1. ZnBe2N2 [P-3m1]: r2SCAN density 4.81 g/cm3, decomposition energy ΔEd (compound minus competing phases) 90 meV per atom, crystal binding energy relative to isolated atoms 4.44 eV atom⁻¹